Al(N(CH₃)₂)2(Me-AMD) adsorbed on the Al/Sc-terminated Al₃Sc(111) surface, Me-amd: N,N'-dimethylacetamidinate; r2SCAN+rVV10//rev-vdW-DF2 (remark: the same calculation in rev-vdW-DF2 missed its lab check); adsorption energy (negative values indicate binding): -1.92 eV; E_f (vs. Al(s), CH₄(g), NH₃(g), H₂(g)): 5.84 eV
WOI₂ on the (110) surface of tungsten; RPBE//rev-vdW-DF2 (remark: the same calculation in rev-vdW-DF2 missed its lab check; some starts fell apart, so it may be short-lived); adsorption energy (negative values indicate binding): -4.33 eV; E_f (vs. W(s), HI(g), H₂O(g), H₂(g)): -3.32 eV